Task: estimate the DFT-PBE result for Zn2SSe (Pmn21).
Answer: lattice parameter a 3.948 angstrom, cell length b 7.907 angstrom and lattice constant c 5.575 angstrom

Q: What does DFT (LDA) give for a sheet of α-PbO (P4/nmm) (1 layer)?
A: The calculated band gap is 2.58 eV.
When bulk PbO (litharge (α, tetragonal), P4/nmm) is measured, the band gap is 1.9 eV.